Computed values

(2×2)-O/Ru(0001), 0.25 ML in hcp hollow sites, band of the symmetric C-H stretch of CH3 bonded to Pt (2 modes per cell) at the reacting site after the step Pt(MeCp)Me3 → Pt(MeCp)Me2* + Me*, simulation cell of 1.0 nm² | PBEsol (remark: the product may have lower forms) | mean length of the bonds involved in the stretch 1.105 Å
otherwise H-covered Si(110), band of the Si-C stretch of CH3 bonded to Si (one mode per cell) at the reacting site after the step SiH3CH3(g) → SiH3* + CH3* (at two bonded surface atoms (bare Si and bare Si)), 1.3 nm² cell | r²SCAN+rVV10 (remark: the product may have lower forms) | mean length of the bonds involved in the stretch 1.890 Å | longitudinal interatomic force constant (Cartesian IFC) of the bond 12.6 eV/Å²
α-cristobalite SiO2(101) slab bearing 4.9 single silanols (≡Si-OH) per square nanometer of surface, band of the Si-O stretch of OH bonded to Si (mixed with the motion of the slab's own bonds; bend of OH bonded to Si; the higher in wavenumber of 2 such; 2 modes per cell) at the reacting site after the step O-SiH2I* + H2O → O-SiH2(OH)* + HI (earlier: SiH2I2 binds at O-H and loses I as HI), simulation cell of 1.6 nm² | rev-vdW-DF2 (remark: the product may have lower forms) | mean length of the bonds involved in the stretch 1.638 Å
NH2/NH-terminated β-Si3N4(0001) (6.0 NH2 nm⁻², 6.0 NH nm⁻²), band of the antisymmetric Hf-N stretch of NH2 bonded to Hf (mixed with the motion of the slab's own bonds; the higher in wavenumber of 2 such; one mode per cell) at the reacting site after the step N-H* + N-Hf(NH2)3* → (N)2Hf(NH2)2* + NH3 (earlier: HfCl4 binds at N-H and loses Cl as HCl, then NH3 replaces the grafted group's Cl with NH2, releasing HCl (three times)), simulation cell of 1.5 nm² | r²SCAN+rVV10 (remark: the product may have lower forms) | mean length of the bonds involved in the stretch 2.096 Å | longitudinal interatomic force constant (Cartesian IFC) of the bond 13.2 eV/Å²
hydroxyl-terminated α-Al2O3(0001) (15.3 μ-OH/nm²), band of the Al-O stretch of OH bonded to two Al (mixed with the bend of OH bonded to two Al; 3 modes per cell) at the reacting site after the step O-H* + O-MoF5* → (O)2MoF4* + HF (earlier: MoF6 binds at O-H and loses F as HF), simulation cell of 1.4 nm² | rev-vdW-DF2 (remark: the product may have lower forms) | mean length of the bonds involved in the stretch 1.808 Å
(10-10) face of AlN whose topmost Al atoms each carry one NH2 and whose topmost N atoms each carry one H, band of the Al-N stretch of NH2 bonded to Al (4 modes per cell) at the reacting site after the step N-H* + N-Hf(NH2)3* → (N)2Hf(NH2)2* + NH3 (earlier: HfCl4 binds at N-H and loses Cl as HCl, then NH3 replaces the grafted group's Cl with NH2, releasing HCl (three times)), simulation cell of 0.9 nm² | r²SCAN+rVV10 (remark: the product may have lower forms) | mean length of the bonds involved in the stretch 1.821 Å | longitudinal interatomic force constant (Cartesian IFC) of the bond 16.1 eV/Å² | share of the assigned vibration in the band 56 %
a-InGaZnO4 with 6.9 surface OH sites per nm², band of the Ga-O stretch of O bonded to Ga, In and Sn (mixed with the Sn-O stretch of O bonded to Ga, In and Sn; one mode per cell) at the reacting site before the step O-SnMe3* + H2O → O-SnMe2(OH)* + CH4 (earlier: SnMe4 binds at O-H and loses Me as CH4), simulation cell of 1.2 nm² | rev-vdW-DF2 (remark: one small patch, and a learned potential made the glass) | mean length of the bonds involved in the stretch 1.862 Å
GaAs(110), clean surface, band of the Ga-O stretch of O bonded to Ga and Mo (mixed with the skeletal bend at Mo bonded to As, Cl and two O; skeletal bend at Ga bonded to three As and O; one mode per cell) at the reacting site after the step MoO2Cl2 → MoO2Cl* + Cl*, simulation cell of 1.4 nm² | PBEsol (remark: the product may have lower forms) | mean length of the bonds involved in the stretch 2.162 Å
clean Rh(111), band of the O-C stretch of CH3 bonded to O (one mode per cell) at the reacting site before the step OMe* + H* → MeOH (earlier: MeOH dissociates at a bond to H), simulation cell of 1.0 nm² | PBEsol | mean length of the bonds involved in the stretch 1.425 Å
Ir(111) with fcc-site O at one-quarter-monolayer coverage in a (2×2) arrangement, band of the C-H stretch of CH bonded to two C, Ir and Pt (mixed with the symmetric C-H stretch of CH3 bonded to Pt; one mode per cell) at the reacting site after the step Pt(MeCp)Me3 → C9H15Pt* + H* (Pt(MeCp)Me3 dissociates at a C-H bond of the ring's methyl), simulation cell of 1.0 nm² | PBEsol (remark: the product may have lower forms) | mean length of the bonds involved in the stretch 1.111 Å
Mo(110), with half a layer of O in threefold hollows (2×1), band of the N-N stretch of NH2 bonded to Mo and N (mixed with the wag of NH2 bonded to Mo and N; one mode per cell) at the reacting site after the step N2H4 → NHNH2* + H* (N2H4 dissociates at a bond to H), 1.1 nm² cell | r²SCAN+rVV10 (remark: the product may have lower forms) | mean length of the bonds involved in the stretch 1.425 Å | longitudinal interatomic force constant (Cartesian IFC) of the bond 20.7 eV/Å² | share of the assigned vibration in the band 61 %
TiN(111), with a full layer of NH in the places of the next N, band of the antisymmetric Mo-O stretch of O bonded to Mo (one mode per cell) at the reacting site after the step N-H* + MoO2Cl2 → N-MoO2Cl* + HCl, 0.9 nm² cell | PBEsol (remark: an idealized termination; the product may have lower forms) | mean length of the bonds involved in the stretch 1.717 Å
a-HfO2 with 6.7 surface OH sites per nm², band of the Hf-O stretch of OH bonded to two Hf (mixed with the Hf-Cl stretch of Cl bonded to Hf; the lower in wavenumber of 2 such; one mode per cell) at the reacting site after the step O-HfCl3* + H2O → O-HfCl2(OH)* + HCl (earlier: HfCl4 binds at O-H and loses Cl as HCl), simulation cell of 1.2 nm² | PBEsol (remark: one small patch, and a learned potential made the glass; the product may have lower forms) | mean length of the bonds involved in the stretch 2.269 Å
W(110)-(2×1)-O surface, 0.5 ML O in threefold hollows, band of the Hf-O stretch of O bonded to Hf and two W (mixed with the W-O stretch of O bonded to Hf and two W; one mode per cell) at the reacting site after the step HfCl4 → HfCl3* + Cl*, simulation cell of 1.1 nm² | r²SCAN+rVV10 (remark: the product may have lower forms) | mean length of the bonds involved in the stretch 1.974 Å | longitudinal interatomic force constant (Cartesian IFC) of the bond 13.2 eV/Å² | share of the assigned vibration in the band 56 %
GaN(10-10), clean surface, band of the antisymmetric N-C stretch of CH3 bonded to N (mixed with the rock of CH3 bonded to N; the lower in wavenumber of 2 such; 3 modes per cell) at the reacting site after the step Hf(NMe2)4 → Hf(NMe2)3* + NMe2*, simulation cell of 1.0 nm² | PBEsol (remark: the product may have lower forms) | mean length of the bonds involved in the stretch 1.465 Å
hydroxyl-terminated hexagonal La2O3(0001) with a surface OH density of 10.0 nm⁻², band of the O-H stretch of hydrogen-bonded OH bonded to two La and Mo (one mode per cell) at the reacting site after the step O-H* + MoO2Cl2 → O-MoO2Cl* + HCl, simulation cell of 1.2 nm² | rev-vdW-DF2 (remark: one of several forms of this termination; the product may have lower forms) | mean length of the bonds involved in the stretch 0.986 Å
MgO(100), clean surface, band of the symmetric C-H stretch of CH3 bonded to Mg and Si (one mode per cell) at the reacting site after the step SiMe3(NMe2) → SiMe3* + NMe2*, simulation cell of 1.4 nm² | r²SCAN+rVV10 (remark: the product may have lower forms) | mean length of the bonds involved in the stretch 1.096 Å | longitudinal interatomic force constant (Cartesian IFC) of the bond 29.7 eV/Å²